Q: What does HISS give for missing O atom with H added, near the boundary of amorphous SiO2 on amorphous InGaZnO4 (1.6 Å from interface 1 on the amorphous SiO2 side) (remark: one site in one model; the passivant doesn't stay bonded at the defect; an unsure charge correction; the same calculation in HSE06 missed its lab check)?
A: The Et − Ev (+3/+1), a-InGaZnO4 is 3.35 eV.

Q: What does DFT (r2SCAN) give for oxygen vacancy with 2 incorporated hydrogen atoms near the interface of amorphous Al2O3 on amorphous InGaZnO4 (1.6 Å from interface 2 on the amorphous InGaZnO4 side) (remark: one site in one model; one charge is only metastable; the glass itself may hold the carrier; the passivant doesn't stay bonded at the defect; a nearby site is lower; a lower state of another sort isn't counted; includes a wider rearrangement of the stack; an unsure charge correction; the same calculation in HSE06 missed its lab check)?
A: The Et − Ev (+4/+2), a-InGaZnO4 is 1.58 eV.